Task: estimate the WC result for orthorhombic KNaGeAs2 [Ima2, no. 46] ((001)-plane biaxial strain: -1%).
Answer: strain energy 0.780 meV/atom and half-trace of the in-plane stress tensor (compression negative) -0.529 GPa

Task: estimate the DFT (PBE) result for hexagonal Cu6GaBi [P-6m2, no. 187] ((0001)-plane biaxial strain: -0.5%) (remark: doubtful).
Answer: strain energy 0.402 meV/atom

Q: What does rigid-ion Morse (force field) give for ZrTiO4 [Cmmm] (+1% biaxial strain in the (001) plane, other dimensions held)?
A: The strain energy is 3.998 meV/atom and the half-trace of the in-plane stress tensor (compression negative) is 5.374 GPa.

Task: estimate the DFT (r2SCAN) result for monoclinic InGaAl2AsSb3 [Pm, no. 6] (-1% uniaxial deformation along [010]).
Answer: strain energy 0.789 meV/atom and axial stress under uniaxial loading (tensile positive) -0.865 GPa

Q: What does CHGNet 0.3.0 (machine-learned potential) give for epsilon-Ag3Sn [Pmmn, no. 59] ((010)-plane biaxial strain: +2.4%)?
A: The strain energy is 4.187 meV/atom and the half-trace of the in-plane stress tensor (compression negative) is 1.385 GPa.

Q: What does EAM (force field) give for Fe2PtNi9 [Cmmm] (+1.6% uniaxial strain along [100])?
A: The strain energy is 1.643 meV/atom and the axial stress under uniaxial loading (tensile positive) is 2.848 GPa.

Task: estimate the PET-OMat-S (machine-learned potential) result for trigonal CdZn5O6 [P3m1, no. 156] ((0001)-plane biaxial strain: -0.5%).
Answer: strain energy 0.401 meV/atom and half-trace of the in-plane stress tensor (compression negative) -0.977 GPa

Task: estimate the DFT (PBEsol) result for SrC2N2Se2 [C2/c] (-1.2% uniaxial strain along [001]).
Answer: strain energy 0.395 meV/atom and axial stress under uniaxial loading (tensile positive) -0.465 GPa

Task: estimate the DFT (PBEsol) result for orthorhombic Pb2MgSSe2 [Immm, no. 71] ((010)-plane biaxial strain: +2%).
Answer: strain energy 8.957 meV/atom and half-trace of the in-plane stress tensor (compression negative) 2.752 GPa

Task: estimate the PET-OMat-S+D3(BJ) (machine-learned potential) result for orthorhombic W3MoSe4Te4 [Pmm2, no. 25] ((010)-plane biaxial strain: +3%).
Answer: strain energy 20.75 meV/atom and half-trace of the in-plane stress tensor (compression negative) 4.811 GPa

Q: What does DFT (LDA) give for orthorhombic Pb4SnS5 [Immm, no. 71] (+6.75% shear, axes [100] and [001])?
A: The strain energy is 25.97 meV/atom and the tangential stress is 5.014 GPa.

Q: What does PET-OMat-S+D3(BJ) (machine-learned potential) give for rhombohedral MoSeTe [R3m, no. 160] (+4.5% shear, axes [1-100] and [11-20])?
A: The strain energy is 7.624 meV/atom and the tangential stress is 2.426 GPa.

Q: What does SevenNet-l3i5 (machine-learned potential) give for monoclinic Cd4ZnSeS4 [Cm, no. 8] (uniaxial [010] strain of +2.4%, laterally clamped)?
A: The strain energy is 3.520 meV/atom and the axial stress under uniaxial loading (tensile positive) is 1.828 GPa.

Task: estimate the RPBE result for monoclinic MgCd2ZnO4 [Pm, no. 6] (+1.8% shear, axes [100] and [010]).
Answer: strain energy 0.419 meV/atom and tangential stress 0.494 GPa

Q: What does PET-OMat-S (machine-learned potential) give for monoclinic SnGeSb2Te5 [Cm, no. 8] ((010) in-plane biaxial strain of +2%, no out-of-plane cell relaxation)?
A: The strain energy is 4.548 meV/atom and the half-trace of the in-plane stress tensor (compression negative) is 0.993 GPa.

Task: estimate the DFT (r2SCAN) result for orthorhombic SrGa2Se4 [Cccm, no. 66] ((010)-plane biaxial strain: -1.2%).
Answer: strain energy 2.011 meV/atom and half-trace of the in-plane stress tensor (compression negative) -0.965 GPa

Q: What does DFT (PBE) give for monoclinic MgCdZn2Se4 [Pm, no. 6] ((001)-plane biaxial strain: -0.8%)?
A: The strain energy is 0.985 meV/atom and the half-trace of the in-plane stress tensor (compression negative) is -0.675 GPa.

Task: estimate the DFT (LDA) result for Tl3Mg [P63/mmc] (-3% uniaxial strain along [11-20]).
Answer: strain energy 0.907 meV/atom and axial stress under uniaxial loading (tensile positive) -0.424 GPa

Task: estimate the DFT (PBE) result for hexagonal La2O2S [P-3m1] (+2.25% shear strain between [11-20] and [1-100]).
Answer: strain energy 1.376 meV/atom and tangential stress 0.982 GPa

Task: estimate the SevenNet-l3i5 (machine-learned potential) result for Th3Si2 [P4/mbm] (+2% biaxial strain in the (100) plane).
Answer: strain energy 8.104 meV/atom and half-trace of the in-plane stress tensor (compression negative) 2.479 GPa

Q: What does MACE-MPA-0 (machine-learned potential) give for K2NiF4-type Ca2SiO4 ((110) in-plane biaxial strain of +2%, no out-of-plane cell relaxation)?
A: The strain energy is 10.29 meV/atom and the half-trace of the in-plane stress tensor (compression negative) is 7.093 GPa.

Q: What does DFT (PBEsol) give for tetragonal NaLaTi2O6 [I-42m, no. 121] (-0.75% uniaxial deformation along [001])?
A: The strain energy is 0.618 meV/atom and the axial stress under uniaxial loading (tensile positive) is -2.177 GPa.

Q: What does PET-OMAD-S+D3(BJ) (machine-learned potential) give for trigonal In3GaSe3S [P3m1, no. 156] ((0001)-plane biaxial strain: -0.5%)?
A: The strain energy is 0.373 meV/atom and the half-trace of the in-plane stress tensor (compression negative) is -0.476 GPa.

Q: What does PET-OMAD-S (machine-learned potential) give for tetragonal Si2C3 [I-4m2, no. 119] (+3.6% shear, axes [110] and [001])?
A: The strain energy is 8.691 meV/atom and the tangential stress is 8.177 GPa.